{"compound": "Ag₃LiCl₄", "space_group": "#121", "system": "(1 0 0) surface, 5.8 Å film", "method": "WC", "calculated min. direct gap [eV]": 2.852}
{"compound": "ZnCd₂S₂Te", "space_group": "#44", "system": "(1 0 0) surface, 6.2 Å film", "method": "sX-LDA", "remark": "doubtful: the cells may differ in a second way, such as a distortion that only some of them made, so their differences needn't come from the stated change", "valence band maximum below the vacuum level [eV]": 6.00}
{"compound": "Ga₂Ca₂O₅", "space_group": "#46", "system": "carbon atom occupying an oxygen lattice site (4-fold site), 1 in 20", "method": "LDA", "M_tot per cell [Bohr magnetons]": 2, "maximum site-projected spin moment [Bohr magnetons]": 1.245}
{"compound": "AgGaP2Se5S", "space_group": "P1", "method": "HSE06+D3", "median energy of optical excitations [eV]": 5.929, "mixing enthalpy with respect to C2 AgGaP₂S₆ and C2 AgGaP₂Se₆ [meV/atom]": 2.153}
{"compound": "Al₂InNAs₂", "space_group": "#156", "system": "(112̄0) surface, 7.7 Å film", "method": "N12-SX", "calculated E_gap [eV]": 1.72}
{"compound": "GaAl3As3Bi", "space_group": "R3m", "method": "HSE06", "calculated E_gap [eV]": 0.89}
{"compound": "Pb2CdSeTe2", "space_group": "P3m1", "method": "HSE06", "atomic volume [Å3/atom]": 30.5}
{"compound": "Pt₂HfS₂Se₄", "space_group": "#12", "system": "2D form, 1 layer", "method": "rVV10", "energy of cleavage [J m⁻²]": 0.43}
{"compound": "Pd₅Pt", "space_group": "#187", "system": "iron atom occupying a palladium lattice site (site 2 of 3), 1 in 45", "method": "PBEsol", "remark": "doubtful", "substitutional energy [eV]": -0.79}
{"compound": "InAlAs2", "space_group": "Amm2", "system": "Sb substituting for As (next to 1 As), 1 in 18", "method": "PBEsol", "cell parameter a [Å]": 15.69, "b-axis length [Å]": 5.332, "unit cell dimension c [Å]": 5.968, "average distance from the dopant site to its nearest neighbor [Å]": 2.724, "volumetric strain based on volume per atom [%]": 1.497}
{"compound": "ZrYP₂", "space_group": "#166", "method": "PET-OMat-S (machine-learned potential)", "remark": "without LO-TO splitting", "highest phonon wavenumber at q = 0 (without LO–TO splitting) [cm^-1]": 333}
{"compound": "Al₅Co", "space_group": "#164", "system": "(101̄0) surface, 12.1 Å film", "method": "PBEsol+SOC", "density of states within about 0.2 eV of the Fermi energy [states/eV per atom]": 0.594, "maximum site-projected spin moment [Bohr magnetons]": 0.709, "largest single-atom μ_orb (magnitude) [Bohr magnetons]": 0.054}
{"compound": "SnV₂O₆", "space_group": "#162", "system": "(112̄0) surface, 9.7 Å film", "method": "LDA", "remark": "doubtful: it includes the strain energy of another functional's geometry", "specific surface energy [J m⁻²]": 0.88}
{"compound": "Zn₃Hg₃Se₂Te₄", "space_group": "#25", "system": "neutral vacant selenium site (next to 4 Zn), 24-atom cell", "method": "r²SCAN", "calculated width of the largest electronic gap close to EF [eV]": 0.746, "calculated E_LUMO − E_HOMO [eV]": 0.746}
{"compound": "Ca4Pt2Pd", "space_group": "R-3m", "method": "vdW-DF-C09", "atomic volume [Å3/atom]": 22.8}
{"compound": "BeZnSn2As4", "space_group": "I-4", "system": "(100) surface, 8.6 Å film", "method": "LDA", "valence band maximum below the vacuum level [eV]": 4.83}
{"compound": "La2YAg", "space_group": "C2/m", "system": "neutral Ag interstitial, 32-atom cell, from the pure elements", "method": "r²SCAN+D3(BJ)-ATM", "formation enthalpy [eV]": 0.09}
{"compound": "rhombohedral CoLaO₃", "system": "yttrium atom occupying a lanthanum lattice site, 1 in 8", "method": "HSE06", "cell parameter a [Å]": 5.385, "unit cell dimension c [Å]": 12.88, "⟨d⟩ from the doped site to its 9 NNs [Å]": 2.506, "volumetric strain based on volume per atom [%]": -0.878}
{"compound": "HfYSb", "system": "thin film exposing the (100) face, about 8 Å thick (on the ordered crystal's own axes)", "method": "r²SCAN", "density of states within about 0.2 eV of the Fermi energy [states/eV per atom]": 1.075}
{"compound": "Sn₂ZrSc₃N₂", "space_group": "#156", "system": "neutral vacant nitrogen site (next to 3 Sc and 3 Zr), 32-atom cell", "method": "HSEsol", "density of states within about 0.4 eV of the Fermi energy [states/eV per atom]": 0.345}
{"compound": "BaHfS3", "space_group": "Cmcm", "system": "neutral Ba vacancy, 30-atom cell, from the pure elements", "method": "HSE06", "remark": "doubtful: it includes the strain energy of another functional's geometry", "formation enthalpy [eV]": 7.24}
{"compound": "Ga₃In₂As₃Sb₂", "space_group": "#8", "system": "(0 1 0) surface, 6.4 Å film", "method": "PET-OMat-S (machine-learned potential)", "specific surface energy [J m⁻²]": 0.45}
{"compound": "Al₃In₂P₃As₂", "space_group": "#8", "system": "(0 1 0) surface, 4.0 Å film", "method": "HSE06", "valence band maximum below the vacuum level [eV]": 6.06}
{"compound": "scheelite-type VLuO₄", "system": "iridium atom occupying a vanadium lattice site, 1 in 4", "method": "BEEF-vdW", "remark": "doubtful: it includes the strain energy of another functional's geometry", "substitutional energy [eV]": 7.93}
{"compound": "HgBeS₂", "space_group": "#122", "system": "zinc atom occupying a beryllium lattice site, 1 in 8", "method": "r²SCAN", "substitutional energy [eV]": 0.51}
{"compound": "Sr2Ag6In", "space_group": "P-3m1", "method": "PET-OMAD-S (machine-learned potential)", "incompressibility [GPa]": 59}
{"compound": "NiLaSiN", "space_group": "#129", "system": "(1 0 0) surface, 5.7 Å film", "method": "optB86b-vdW", "density of states within about 0.2 eV of the Fermi energy [states/eV per atom]": 0.483}
{"compound": "Zr₃Hf₃C₂N₄", "space_group": "#156", "system": "oxygen atom occupying a carbon lattice site (next to 6 Zr), 1 in 6", "method": "optB88-vdW", "remark": "doubtful: it includes the strain energy of another functional's geometry", "substitutional energy [eV]": -3.85}
{"compound": "AgSnBi", "space_group": "I4mm", "system": "(110) surface, 11.9 Å film", "method": "PBEsol", "density of states within about 0.2 eV of the Fermi energy [states/eV per atom]": 0.401}
{"compound": "Ba2SrSn2Sb4", "space_group": "C2/m", "system": "Si substituting for Sb (7-fold site), 1 in 16", "method": "LDA", "remark": "doubtful: it includes the strain energy of another functional's geometry", "substitutional energy [eV]": 0.57}
{"compound": "Au₂Nb", "space_group": "#191", "system": "yttrium atom occupying a niobium lattice site, 1 in 9", "method": "r²SCAN", "cell parameter a [Å]": 4.683, "unit cell dimension c [Å]": 2.769, "⟨d⟩ from the doped site to its 14 NNs [Å]": 3.040, "volumetric strain based on volume per atom [%]": 1.877}
{"compound": "HgCd₂Te₃", "space_group": "#156", "method": "r²SCAN", "cell parameter a [Å]": 4.642, "unit cell dimension c [Å]": 22.72}